the transition structure for forming Ta(CH₃)₃Cl and GeH₃Cl from Ta(CH₃)₃Cl₂ and GeH₃ by gas-phase abstraction (S = 1/2 pathway) was studied in ωB97X-D3(BJ) (remark: a structure keeps a stray imaginary mode), where its distance between the Ta and Cl atoms of the bond being broken equals 2.63 Å, its order of the breaking tantalum-chlorine bond from Mayer analysis equals 0.39, its d(Ge–Cl) of the forming bond equals 2.23 Å and its Mayer bond index for the forming Ge-Cl bond equals 0.79.

Within ωB97X-D3(BJ), the encounter complex for gas-phase conversion of Ta(CH₃)₃Cl₂ and Zn(C₂H₅)₂ into Ta(C₂H₅)(CH₃)₃Cl and Zn(C₂H₅)Cl by ligand exchange (S = 0) is found to have a tantalum–chlorine distance for the bond that the reaction cleaves of 2.32 Å, a Mayer bond order of the Ta–Cl bond broken in the reaction of 1.16, a zinc–carbon distance for the bond that the reaction cleaves of 1.96 Å, a Mayer bond order of the Zn–C bond broken in the reaction of 0.98, a Ta–C distance (bond formed in the reaction) of 4.17 Å and a Ta–C Mayer BO (bond made in the reaction) of 0.00.